We ran r2SCAN on tetragonal ThNCl [P4/nmm] (evaluated at temperature T = 300 K) and found that its median speed (heat carriers along the worst direction) is 1.6 km/s and its median lifetime (heat carriers along the worst direction) is 18 ps.
We ran r2SCAN on ScUS3 [Cmcm] (at 600 K) and found that its median speed (heat carriers along the worst direction) is 2.1 km/s and its median lifetime (heat carriers along the worst direction) is 19 ps.
When orthorhombic ordered W0.5Mo0.5O2 [Cmmm] (evaluated at temperature T = 600 K) is calculated with r2SCAN+U, the median speed (heat carriers along the best direction) is 3.3 km/s and the median lifetime (heat carriers along the best direction) is 6.2 ps.
When monoclinic Mn3Ga2O8 [C2/m] (evaluated at temperature T = 300 K) is calculated with r2SCAN+U, the median speed (heat carriers along the best direction) is 3.1 km/s and the median lifetime (heat carriers along the best direction) is 14 ps.
When trigonal BiMgRuO6 [P-31c] (evaluated at temperature T = 300 K) is calculated with r2SCAN, the median speed (heat carriers along the best direction) is 2.2 km/s and the median lifetime (heat carriers along the best direction) is 11 ps.
When rhombohedral HfNI [R-3m] (evaluated at temperature T = 600 K) is calculated with r2SCAN+rVV10, the median speed (heat carriers along the worst direction) is 1.2 km/s and the median lifetime (heat carriers along the worst direction) is 48 ps.
When layered hexagonal MgMoN2 (evaluated at temperature T = 300 K) is calculated with r2SCAN, the median speed (heat carriers along the worst direction) is 3.9 km/s and the median lifetime (heat carriers along the worst direction) is 26 ps.
When rhombohedral KNdS2 [R-3m] (evaluated at temperature T = 600 K) is calculated with r2SCAN+rVV10, the median speed (heat carriers along the best direction) is 1.8 km/s and the median lifetime (heat carriers along the best direction) is 4.2 ps.
We ran r2SCAN+U on CsCr(CO3)2 [R-3] (at 300 K) and found that its median speed (heat carriers along the best direction) is 2.3 km/s and its median lifetime (heat carriers along the best direction) is 3.7 ps.
When monoclinic As2SeS2 [P21/c] (evaluated at temperature T = 300 K) is calculated with r2SCAN+rVV10, the median speed (heat carriers along the worst direction) is 1.1 km/s and the median lifetime (heat carriers along the worst direction) is 14 ps.
We ran r2SCAN+rVV10 on monoclinic Er(OH)2Cl [P21/m] (evaluated at temperature T = 300 K) and found that its median speed (heat carriers along the best direction) is 1.9 km/s and its median lifetime (heat carriers along the best direction) is 6.6 ps.
We ran r2SCAN+rVV10 on monoclinic AlPSe [C2/m] (evaluated at temperature T = 300 K) and found that its median speed (heat carriers along the worst direction) is 1.2 km/s and its median lifetime (heat carriers along the worst direction) is 30 ps.
We ran r2SCAN on monoclinic Pr2Ta2O7Cl2 [C2/m] (evaluated at temperature T = 300 K) and found that its median speed (heat carriers along the best direction) is 2.6 km/s and its median lifetime (heat carriers along the best direction) is 7.0 ps.
We ran r2SCAN+rVV10 on o-SiP (evaluated at temperature T = 600 K) and found that its median speed (heat carriers along the worst direction) is 1.7 km/s and its median lifetime (heat carriers along the worst direction) is 46 ps.
We ran r2SCAN on tetragonal NaMnAs [P4/nmm] (evaluated at temperature T = 300 K) and found that its median speed (heat carriers along the worst direction) is 1.5 km/s and its median lifetime (heat carriers along the worst direction) is 11 ps.
We ran r2SCAN on PKU-5 (Al4B6O15) (at 600 K) and found that its median speed (heat carriers along the best direction) is 4.0 km/s and its median lifetime (heat carriers along the best direction) is 5.0 ps.